r2SCAN meta-GGA predicts that Rb4Ge9 (I4mm, no. 107) has a misfit strain for the best symmetry-preserving match to Si(001) of 2.2 %, a minimum matching area on Si(001) within 2% lattice mismatch of 222 Å², an epitaxial strain on Si(001) (best simple symmetry-preserving lattice match) of 2.2 % and a lattice mismatch strain with Si(001) at the best simple match of 2.2 %.
r2SCAN meta-GGA gives tetragonal Zn3P2 a misfit strain for the best symmetry-preserving match to Si(001) of 4.1 %, a minimum matching area on Si(001) within 2% lattice mismatch of 133 Å², an epitaxial strain on Si(001) (best simple symmetry-preserving lattice match) of 4.1 % and a lattice mismatch strain with Si(001) at the best simple match of 4.1 %.